DFT results

rev-vdW-DF2 gives an ordered monolayer of the silanetriol C12H28O3Si (O-H* + R-Si(OH)3 → O-Si(OH)2R* + H2O, R = dodecyl) on hydroxylated rutile SnO2(110), with 4.7 terminal OH and 4.7 bridging OH per nm² (Γ = 4.66 molecules nm⁻², 2/cell) (remark: sensitive to the slab's thickness; the silanes aren't cross-linked; includes a rearrangement of the surface) a number of gauche bonds in the tails of 0 per cell, a mean number of bonds to the surface of 1 per molecule and a mean bond length from the molecule's Si to the surface's O of 1.71 Å. rev-vdW-DF2 gives an ordered monolayer of the phosphonic acid C11H26NO3P (R-PO(OH)2 → RPO3H* + ½ H2, R = 11-aminoundecyl) on clean gold (111) surface (Γ = 4.58 molecules nm⁻², 1/cell) (remark: without the herringbone reconstruction) a number of gauche bonds in the tails of 0 per cell, a mean number of bonds to the surface of 2 per molecule and a mean bond length from the molecule's O to the surface's Au of 2.27 Å. rev-vdW-DF2 gives an ordered monolayer of the carboxylic acid C7H5F9O2 (R-COOH → RCOO* + H*, R = 1H,1H,2H,2H-perfluorohexyl, H* on a surface anion) on bare monoclinic ZrO2(-111) (2.25 molecules per nm², 1 per cell) a number of gauche bonds in the tails of 0 per cell, a mean number of bonds to the surface of 2 per molecule and a mean bond length from the molecule's O to the surface's Zr of 2.21 Å. rev-vdW-DF2 predicts that an ordered monolayer of the sulfonic acid C4H10O3S (R-SO3H → RSO3* + H*, R = butyl, H* on a surface anion) on bare tetragonal SrTiO3(001), SrO-ended (Γ = 4.95 molecules nm⁻², 3/cell) has a number of gauche bonds in the tails of 0 per cell, a mean number of bonds to the surface of 4 per molecule and a mean bond length from the molecule's O to the surface's Sr of 2.72 Å. rev-vdW-DF2 predicts that an ordered monolayer of the amine C4H11N (R-NH2 → RNH2*, R = butyl) on uncovered (110) surface of TiO2 with the rutile structure (Γ = 2.61 molecules nm⁻², 1/cell) (remark: sensitive to the slab's thickness) has a number of gauche bonds in the tails of 0 per cell, a mean number of bonds to the surface of 1 per molecule and a bond length from the molecule's N to the surface's Ti of 2.27 Å. rev-vdW-DF2 gives an ordered monolayer of the sulfonic acid C10H5F17O3S (R-SO3H → RSO3* + H*, R = 1H,1H,2H,2H-perfluorodecyl, H* on a surface anion) on uncovered (110) surface of GeO2 with the rutile structure (Γ = 2.24 molecules nm⁻², 2/cell) (remark: sensitive to the slab's thickness) a number of gauche bonds in the tails of 1 per cell, a mean number of bonds to the surface of 2 per molecule and a mean bond length from the molecule's O to the surface's Ge of 2.04 Å.